Calculated properties

Compound, Space group, Functional, Result
cubic Cs2NaInH6, Fm-3m, r2SCAN, H 1s electron count per atom (filled states) 1.4; occupied H 1s band centre relative to the VBM -1.80 eV
La2GaAl2Si, P-6m2, r2SCAN, intraband plasma frequency 3.69 eV; root-mean-square Fermi velocity 5.53 ×10⁵ m/s; interconnect figure of merit ρλ 20.8 ×10⁻¹⁶ Ω m²; minimum unscreened plasma frequency 3.13 eV; highest plasma frequency ω_p in any direction 3.94 eV; product of resistivity and electron mean free path along the most favourable axis 18.6 ×10⁻¹⁶ Ω m²
monoclinic Cs4AsBr, C2/c, r2SCAN+rVV10, mean Bader atomic volume of cesium 45.3 Å³; mean Bader atomic volume of arsenic 62.7 Å³; mean Bader atomic volume of bromine 42.7 Å³
monoclinic Y3Zn2In2, C2/m, r2SCAN, Fermi-level DOS projected onto Y 4d orbitals (per eV per Y atom) 0.97; Fermi-level DOS projected onto Zn 3d orbitals (per eV per Zn atom) 0.013; Fermi-level DOS projected onto In 5s orbitals (per eV per In atom) 0.025; Fermi-level DOS projected onto In 5p orbitals (per eV per In atom) 0.39
tetragonal LaFeO3 (lanthanum orthoferrite), P4mm, HSE06, computed minimum direct band gap 3.83 eV
orthorhombic Zr4Ga3Ge, Pmm2, r2SCAN, stiffness coefficient c44 72.0 GPa; stiffness coefficient c55 60.3 GPa; stiffness coefficient c66 138 GPa
trigonal RbNaMnCl6, P312, r2SCAN+U+rVV10, modulus of the sodium nuclear quadrupole coupling e²Qq/h 1.30 MHz; highest NQR transition frequency for Na 0.650 MHz; V_zz at the Mn nucleus -0.104 ×10²¹ V/m²; Mn-site field-gradient asymmetry parameter 0.00; modulus of the manganese nuclear quadrupole coupling e²Qq/h 0.828 MHz; highest NQR transition frequency for Mn 0.248 MHz
cubic Ho4CoCd, F-43m, r2SCAN, electronic density of states at the Fermi level N(E_F) 0.77 per eV per atom